Simulation summary

1. SrCa(CO₃)₂ (Pmc2₁), O self-interstitial, at the defect's most favorable μ limit: r²SCAN with HSE06 band edges formation energy with Fermi level in mid gap 1.37 eV
2. Lu₄Zr₃O₁₂ (P1), Zr self-interstitial: DFT-HSE06 transition level above valence band (+4/+3) 3.68 eV, transition level below conduction band (+4/+3) 2.27 eV, transition level above valence band (+3/+2) 3.94 eV, transition level below conduction band (+3/+2) 2.02 eV, transition level above valence band (+2/+1) 4.32 eV, transition level below conduction band (+2/+1) 1.63 eV
3. ordered GaAs₀.₇₅P₀.₂₅ (P-43m), (210) surface plane, half a layer of As termination above 2 Ga, from the bulk band edges: DFT-r2SCAN electron affinity 3.9 eV
4. wurtzite indium monoantimonide (P6₃mc), antisite Sb on the In sublattice: r²SCAN+rVV10 with HSE06 band edges unpaired electrons (charge +2) 0.00, unpaired electrons (charge +1) 1, unpaired electrons (charge 0) 0.00
5. beta-silver vanadium trioxide (Cm), substitutional W on the vanadium site, Wyckoff position 2a (0.42, 0, 0.64): r²SCAN with HSE06 band edges (remark: further charges may be stable) transition level above valence band (+1/0) 2.33 eV, transition level below conduction band (+1/0) 0.52 eV
6. CaSn₂O₃ (Pnma), (010) surface plane, Sn termination above O: r²SCAN+rVV10 surface energy 0.2 J/m2
7. polar orthorhombic hafnium(IV) oxide (Pca2₁), Niᵢ migration, doubly positive, unpaired electrons: 2: DFT-HSE06 migration barrier (along [0 0 1]) 2.41 eV
8. YBiO3 (R3c), N on O's site: DFT-HSE06 (remark: further charges may be stable) transition level above valence band (+3/-1) 1.17 eV, transition level below conduction band (+3/-1) 3.13 eV
9. Sr₂VN₃ (C2/c), substitutional O on the N site, on the 8f position with (x, y, z) = (0.22, 0.34, 0.37): DFT-HSE06 (remark: further charges may be stable) transition level above valence band (+1/0) 2.18 eV, transition level below conduction band (+1/0) 0.35 eV
10. disodium tetrasulfide (I-42d), (112) surface plane, half a layer of Na termination above Na and S: DFT-r2SCAN mean surface energy 0.28 J/m², filled surface states above valence top 0.29 eV, mean tensile surface stress averaged over directions 0.0 N/m
11. Ge (Fd-3m), In migration by the interstitial mechanism, diamond-cubic, charge +1: DFT-HSE06 migration barrier (in all three dimensions) 1.34 eV
12. NbRuRhCu (Pmmm): DFT-r2SCAN formation energy -0.3 eV/atom
13. ZnAl2Te4 (I-4), Te on Al's site, site 2b at 0 0 0.5, in the growth that favours it most: r²SCAN+rVV10 with HSE06 band edges (remark: further charges may be stable) formation energy with Fermi level at valence band top (charge +2) 0.93 eV, formation energy with Fermi level at valence band top (charge +1) 0.72 eV, formation energy with Fermi level at valence band top (charge 0) 1.53 eV, formation energy with Fermi level at valence band top (charge -1) 2.84 eV, formation energy with Fermi level at valence band top (charge -2) 4.92 eV, formation energy with Fermi level at valence band top (charge -3) 6.96 eV
14. YCu₂O₄ (C2/c), (11-1) surface plane, O termination above O and 3 Cu: DFT-r2SCAN work function 6.5 eV
15. ordered In₁.₅Ga₀.₅O₃ (Ia-3), H interstitial: r²SCAN with HSE06 band edges transition level above valence band (+1/0) 2.72 eV, transition level below conduction band (+1/0) 0.02 eV
16. BaV₂TeO₈ (P2₁/c), substitutional F on the O site, 4e Wyckoff site, (x, y, z) = (0.37, 0.54, 0.95): DFT-HSE06 transition level above valence band (+1/0) 2.00 eV, transition level below conduction band (+1/0) 1.88 eV
17. Gd2Zn6Ge3 (P-62m), (11-21) surface, ending in 4 Zn over Zn and, on the other side, ending in Zn over Ge: DFT-r2SCAN mean surface energy 1.00 J/m², mean tensile surface stress averaged over directions 1.1 N/m
18. CsMgH₃ (R-3m), substitutional Al on the Mg site, on the 3b lattice site at 0, 0, 0.5: DD-RSH-CAM (remark: further charges may be stable) transition level above valence band (+1/0) 4.58 eV, transition level below conduction band (+1/0) 0.43 eV, transition level above valence band (0/-1) 4.99 eV, transition level below conduction band (0/-1) 0.02 eV
19. ordered Ga₀.₂₅Al₀.₇₅As (P-43m), hole self-trapping: DFT-r2SCAN (remark: no self-trapped carrier was found) trapping energy 0.00 eV
20. alpha-tin difluoride, (110) surface plane, Sn termination above F and SnF₃: DFT-r2SCAN outer atoms move out from slab middle (Sn) -0.08 Å
21. Sc4C (P-3m1), (10-11) surface, ending in Sc over Sc and C: DFT-r2SCAN moment within spheres of topmost atoms (Sc) 0.02 μB
22. Ge₁₁Si₁₈As₃ (P1), neutral Si vacancy, lattice site 1a (0.39 0.45 0.18), μ_Si at the Si-rich limit: DFT-r2SCAN (remark: ends as As on Si's site beside a vacancy of As) formation energy -0.9 eV
23. Ba₃Nb₁₆O₂₃ (Cmmm), (010) surface plane, BaO₅ termination above 2 Nb: DFT-r2SCAN work function 2.5 eV
24. β-gallium sesquioxide, complex formed by substitutional N on the O site and substitutional Ti on the Ga site: DFT-HSE06 (remark: N_O–Ti_Ga(+4) may not be converged) net spin moment (charge +4) 0 μB
25. C15 YFe2 (Fd-3m), (100) surface, ending in half a plane of Fe over Y: DFT-r2SCAN outer atoms move out from slab middle (Fe) -0.24 Å
26. yttrium monosilicide (Pnma), (001) surface plane, YSi termination above YSi: DFT-r2SCAN surface energy 1.3 J/m2
27. SrB2O4 (Pbcn), O vacancy, site 8d at 0.09 0.24 0.59: DD-RSH-CAM transition level above valence band (+2/0) 5.58 eV, transition level below conduction band (+2/0) 3.80 eV, transition level above valence band (0/-1) 8.63 eV, transition level below conduction band (0/-1) 0.74 eV
28. CuGa₃As₂Se₂ (P-4m2), Cu vacancy: DFT-HSE06 transition level above valence band (0/-1) 0.05 eV, transition level below conduction band (0/-1) 0.92 eV
29. GdCo₂Ge₂ (I4/mmm): DFT-r2SCAN formation energy -0.5 eV/atom
30. Ni₃GeS₄ (C2), (100) surface plane, S termination above S and 2 Ni, from the bulk band edges: DFT-HSE06 ionization potential 6.1 eV
31. Al₀.₇₅Fe₀.₂₅BO₃ (R-3c), chemically disordered alloy: r²SCAN+U formation energy -2.8 eV/atom
32. ZnSeO₄·H₂O (C2/c), (010) surface plane, half a layer of Zn termination above 2 O: DFT-r2SCAN outer atoms move out from slab middle (Zn) -1.43 Å